First-principles data

At the LDA level, ordered Cd0.5Zn0.5S in Cm, #8 (-0.5% strain applied along the [001] axis) shows a hole mass (harmonic mean over directions) of 0.332 m_e, an energy relative to the unstrained cell of 0.121 meV/atom and a uniaxial stress, positive in tension of -0.362 GPa.
At the LDA level, BiClCuSb in R3m, #160 (at a pressure of 1 GPa) (remark: doubtful: the gap is so narrow that the bands may be inverted) shows a hole mass (harmonic mean over directions) of 0.178 m_e.
According to r2SCAN, Cd2Pb3Se2Te3 in Cm, #8 has a hole mass (harmonic mean over directions) of 0.642 m_e.
According to PBE, a two-dimensional crystal of SeTeTi has a mean distance to the nearest neighbour of 2.630 Å, a height between the outermost atoms of 3.283 Å, a lattice constant a of 3.645 Å and a mean distance from the Ti site to its 6 nearest neighbours of 2.674 Å.
According to GFN1-xTB (tight binding), AlAsGaP in Pm, #6 (-4.5% strain applied along the [010] axis) has a volume of 21.7 Å³/atom.
At the PBE level, Bi2Mn3Zr3 in R32, #155 (ferromagnetic (0001) sheets with alternating magnetization) shows a density of states within about 0.4 eV of the Fermi level of 1.014 states/eV per atom, a largest spin moment on one atom of 2.850 μB and an energy relative to the ferromagnetic start of 10.11 meV per Mn atom.
At the PET-OMat-S (machine-learned potential) level, In3O6Ti in R3, #146 shows a shear modulus (Hill average) of 54.03 GPa, a Young's modulus (Hill average) of 142.9 GPa, an elastic constant C11 of 240.2 GPa, an elastic constant C12 of 122.5 GPa, an elastic constant C13 of 84.74 GPa and an elastic constant C33 of 172.8 GPa.
According to SevenNet-0 (machine-learned potential), ordered Zr0.5Ti0.5Si2 in Amm2, #38 (under biaxial strain of +2.4% in the (001) plane, other dimensions fixed) has an energy relative to the unstrained cell of 17.78 meV/atom and a mean in-plane stress, positive in tension of 7.156 GPa.